DFT results

transition-state theory on ωB97M-V//r2SCAN+rVV10 predicts that the reaction [CH3O3S]* + Ru(tmm)(CO)3 → [CH3O3S]Ru(tmm)(CO)2* + CO (Ru(tmm)(CO)3 = tricarbonyl(trimethylenemethane)ruthenium) at a full inhibitor layer of methanesulfonic acid (bound by MeSO3H + NH2* → CH3SO3* + NH3; 3.4 per nm²) on amorphous Si3N4 with 4.3 NH2 and 4.3 NH per nm² (1.16 nm² cell, gas at 10 Pa) (remark: not checked against measurements; its edge-sharing tetrahedra may be unusually reactive; one patch of a glass that a learned potential made; the slab has a lower form; with estimated vibrations) has a Arrhenius activation energy of desorption of the gaseous product (250 °C) of 0.12 eV and a log10 of the rate constant of desorption of the gaseous product in s⁻¹ (250 °C) of 12.4.